First-principles data

When an In_i^{×} center in tetragonal Ag5InZn (space group P4/mmm) (28-atom cell, from the pure elements) is calculated with LDA (remark: doubtful: it includes the strain energy of another functional's geometry), the formation enthalpy is -1.9 eV.

When Ti substituting for Hf (15-fold site) in Hf2Ni12P7 (space group P-6) (1 in 4) is calculated with AM05, the density of electronic states g(E) within roughly 0.4 eV on either side of the Fermi level is 0.501 states/eV per atom.

When the (100) surface of Mn3Ni (space group I4/mmm) (5.2 Å film) is calculated with PBEsol (remark: doubtful), the surface energy per unit area is 3.2 J m⁻².

We ran PBEsol on F substituting for N (next to 2 Nb, 1 Ti and 3 W) in TiNbW2N4 (space group Amm2) (1 in 12) (remark: doubtful: the cell isn't fully relaxed) and found that its density of electronic states g(E) within roughly 0.4 eV on either side of the Fermi level is 0.283 states/eV per atom.